amorphous La54Zr46 oxide / r2SCAN with HSE06's shift (remark: a learned potential made the glass) / calculated Tauc gap 5.190 eV / refractive index at 633 nm 2.108
melt-quenched amorphous InGaZnO<sub>4</sub>, In vacancy defect / HSE06 (remark: this method missed its lab check; a learned potential made the glass; often inside a band) / standard deviation over sites of the vertical level above valence band (charge -2 to -3) 0.18 eV
amorphous Si56Ca44 oxynitride with 37% N / r2SCAN with HSE06's shift (remark: a learned potential made the glass) / calculated Tauc gap 4.998 eV / refractive index at 633 nm 1.806
amorphous Ge32Sb27Te41 / r2SCAN+rVV10 (remark: a learned potential made the glass) / density 5.66 g/cm³